LaSb₃Y₂ (space group P3̄m1, no. 164) by r2SCAN+rVV10 -> 5p orbital population per Sb atom (occupied states) 3.9, antimony 5p band centre (filled states only, Fermi level at zero) -2.03 eV
AgF₆KRb₂ (space group I4/m, no. 87) by r2SCAN meta-GGA -> 2p orbital population per F atom (occupied states) 5.7, centre of gravity of the occupied F 2p states with respect to the top of the valence band -2.13 eV
Ge₄Sc₂Ti₃ (space group P2₁/c, no. 14) by r2SCAN meta-GGA -> 4p orbital population per Ge atom (occupied states) 3.2, germanium 4p band centre (filled states only, Fermi level at zero) -2.92 eV
CrNi₅ (space group Cmmm, no. 65) by r2SCAN meta-GGA -> 3d orbital population per Cr atom (occupied states) 5.1, chromium 3d band centre (filled states only, Fermi level at zero) -2.18 eV, 3d orbital population per Ni atom (occupied states) 8.8, nickel 3d band centre (filled states only, Fermi level at zero) -2.24 eV